Simulation summary

Crystal, Symmetry, Method, E_f [eV/atom]
Cu2Be2O5, P2221, r2SCAN, -1.55